formula, case, functional, remark, "ΔE_sub (Hf from Hf(s), Si to Si(s)) [eV]", "seg. energy (ref. like site at depth 4.6 Å, negative favors this site) [eV]"
substitutional Hf on the Si site 0.5 Å below the Si/Ti-terminated C54-TiSi2(131) surface, "off-site relaxation of Hf, indices for a cell with a < b < c", BEEF-vdW on rescaled rev-vdW-DF2 geometries, the same calculation in rev-vdW-DF2 missed its lab check on pure metals, 0.07, -1.21